Calculated properties

MgSnS2 (P4/nmm), on the lattice of MgSnSe2; SOGGA (remark: doubtful); onset of strong absorption (10 per μm): 1.210 eV; extinction coefficient at 589 nm: 1.029
Li6Sr4TaNbN8 (C2); HSE06; onset of strong absorption (10 per μm): 4.245 eV; reflectance at 589 nm: 16.92 %; refractive index at 589 nm: 2.397; extinction coefficient at 589 nm: 0.000; refractive index at 193 nm: 2.699; extinction coefficient at 193 nm: 1.624
Ca3CrO6 (R3, rhombohedral); PBEsol; onset of strong absorption (10 per μm): 1.230 eV; reflectance at 589 nm: 36.24 %; refractive index at 589 nm: 2.281; extinction coefficient at 589 nm: 1.883; refractive index at 193 nm: 2.684; extinction coefficient at 193 nm: 0.650
Pb4SnSeTe4 (I4/mmm, tetragonal); HSE06; onset of strong absorption (10 per μm): 1.434 eV; reflectance at 589 nm: 61.17 %; refractive index at 589 nm: 6.390; extinction coefficient at 589 nm: 3.350; refractive index at 193 nm: 1.157; extinction coefficient at 193 nm: 1.233
AgGaSO (P1, triclinic), P1 site ordering, fraction of unlike pairs = 60%; TASK (remark: doubtful: a label or description may not fit the structure that was computed); onset of strong absorption (10 per μm): 3.734 eV; reflectance at 589 nm: 15.34 %; refractive index at 589 nm: 2.287; extinction coefficient at 589 nm: 0.001; refractive index at 193 nm: 2.314; extinction coefficient at 193 nm: 0.981
SnSi5N8 (Pm, monoclinic); PBEsol; onset of strong absorption (10 per μm): 4.261 eV; reflectance at 589 nm: 14.95 %; refractive index at 589 nm: 2.261; extinction coefficient at 589 nm: 0.000; refractive index at 193 nm: 2.761; extinction coefficient at 193 nm: 0.758
Sr2Li2STeF2 (P4mm, tetragonal); r²SCAN+rVV10; onset of strong absorption (10 per μm): 4.276 eV; reflectance at 589 nm: 13.45 %; refractive index at 589 nm: 2.158; extinction coefficient at 589 nm: 0.000; refractive index at 193 nm: 1.895; extinction coefficient at 193 nm: 1.324
SiCl3 (R-3, rhombohedral), under an applied pressure of 1.5 GPa; rev-vdW-DF2; onset of strong absorption (10 per μm): 5.088 eV; reflectance at 589 nm: 10.17 %; refractive index at 589 nm: 1.936; extinction coefficient at 589 nm: 0.000; refractive index at 193 nm: 2.314; extinction coefficient at 193 nm: 0.485
Sn2MgO3 (Pmn2_1, orthorhombic), (001) biaxial strain, ε = +2%; HSE06; onset of strong absorption (10 per μm): 2.486 eV; reflectance at 589 nm: 19.84 %; extinction coefficient at 589 nm: 0.002; refractive index at 193 nm: 1.686; extinction coefficient at 193 nm: 0.873
auric chloride (P2_1/c, monoclinic); GW (G0W0 from r²SCAN); onset of strong absorption (10 per μm): 3.511 eV; reflectance at 589 nm: 13.92 %; refractive index at 589 nm: 2.190; extinction coefficient at 589 nm: 0.000; refractive index at 193 nm: 1.566; extinction coefficient at 193 nm: 1.266
SiSSe (P2_1/c, monoclinic); r²SCAN+D3(BJ); onset of strong absorption (10 per μm): 3.818 eV; reflectance at 589 nm: 17.90 %; refractive index at 589 nm: 2.467; extinction coefficient at 589 nm: 0.000; refractive index at 193 nm: 2.489; extinction coefficient at 193 nm: 1.591
Zr2Pd2InP (I-42d, tetragonal), (100) biaxial strain, ε = +0.75%; r2SCAN; onset of strong absorption (10 per μm): 1.335 eV; reflectance at 589 nm: 50.05 %; refractive index at 589 nm: 4.787; extinction coefficient at 589 nm: 2.201; refractive index at 193 nm: 1.897; extinction coefficient at 193 nm: 2.353